Computed values

1. Eu3InO (europium indium oxide) (Pm-3m, No. 221): PBEsol with Hubbard-I f levels computed gap in the Hubbard-I limit, where it is zero or a 4f level sets it 0.00 eV